Calculated properties

* tetragonal TaPO5 (space group P4/nmm), neutral O interstitial (O_{i}), vs. pure elements, 28 atoms/cell: DFT (PBEsol) E_form 1.7 eV
* orthorhombic Mo2Ir3B5 (space group Imm2), neutral interstitial C atom (C_{i}), vs. pure elements, 50 atoms/cell: r2SCAN+SOC (remark: doubtful: it includes the strain energy of another functional's geometry) E_form 3.5 eV
* monoclinic Ge4SeTe3 (space group Cm), neutral Se vacancy (V_{Se}), vs. pure elements, 32 atoms/cell: DFT (PBEsol) (remark: doubtful) E_form 2.4 eV
* monoclinic Ir (space group C2/m), neutral interstitial N atom (N_{i}), vs. pure elements, 27 atoms/cell: r2SCAN+SOC (remark: doubtful: it includes the strain energy of another functional's geometry) E_form 3.2 eV
* rhombohedral BaMg2Ag4Zn (space group R-3m), neutral Ag vacancy (V_{Ag}) (4-fold site), vs. pure elements, 32 atoms/cell: DFT (PBEsol) E_form 0.4 eV
* rhombohedral Cd6HgS5Se2 (space group R3m), neutral S vacancy (V_{S}) (site 2 of 5), vs. pure elements, 42 atoms/cell: DFT (r2SCAN) E_form 3.1 eV
* trigonal CsRbPtC2 (space group P3m1), neutral Cs vacancy (V_{Cs}), vs. pure elements, 30 atoms/cell: DFT (PBEsol) E_form 1.9 eV
* Pt4S3Se4Te (space group Cm), neutral Pt-on-S antisite (site 3 of 3), 24-atom cell, from the pure elements: hybrid DFT (HSE06) (remark: doubtful: it includes the strain energy of another functional's geometry) E_form 0.9 eV